formula  space group  case  method  long-wave refractive index by independent particles  long-wave birefringence by independent particles  experiment
NaTl2LuF6  C2/m  gap: HSE06, wavelength: 589, thickness: 500  r2SCAN with independent particles and HSE06's gap, at long wavelengths  1.71  0.002  -
pyrargyrite Ag3SbS3  R3c  gap: HSE06, wavelength: 589, thickness: 500  r2SCAN+rVV10 with independent particles and HSE06's gap, at long wavelengths  2.87  0.117  refractive index = 3.1 (pyrargyrite, at 589 nm), size of the birefringence = 0.203 (pyrargyrite, at 589 nm)
Al₂Rb₂H₃  No. 12  gap: HSE06, wavelength: 589, thickness: 500  r2SCAN with independent particles and HSE06's gap, at long wavelengths  2.44  0.927  -
diarsenic trioxide  No. 43  gap: HSE06, wavelength: 589, thickness: 500  r2SCAN+D4 with independent particles and HSE06's gap, at long wavelengths  1.82  0.106  As2O3 (claudetite, P21/c): size of the birefringence = 0.14 (greatest minus least index); As2O3 (phase not stated): refractive index = 1.755 (at 589 nm, 3-coordinate polymorph)